transition-state theory on r²SCAN+rVV10 predicts that tetrakis(dimethylamido)hafnium adsorbed on a full inhibitor layer of butyltrihydroxysilane (bound by Si(nBu)(OH)3 + OH* → SiC4H11O3* + H2O; 4.2 per nm²), less one molecule per cell, on a-HfO2 with a surface OH coverage of 6.7 per nm² (in-plane cell area 1.19 nm², pressure of the gas 10 Pa) (remark: not checked against measurements; one patch of a glass that a learned potential made; the reference layer relaxed to a lower form; with estimated vibrations) has a lg θeq for molecular adsorption at 250 °C, with no reactions considered of -6.6.